DFT results

adsorbate-free Pd(111), surface Pd atom (bonded to H and 9 Pd; level with the adsorbate-free surface's top heavy atom; one of 8 alike) beside reacted Si2H6 (split into 2 × SiH (on Pd) and 4 × H (on Pd)), coverage 0.95 per nm²
functional: r²SCAN on r²SCAN+rVV10 geometries
remark: other products may be lower
Bader charge of Pd (ground state): 0.00 e
Bader charge of Pd (with the core hole, counting its charge): 0.18 e
range of the initial-state Pd 3d5/2 shifts over the like atoms (highest less lowest): 0.09 eV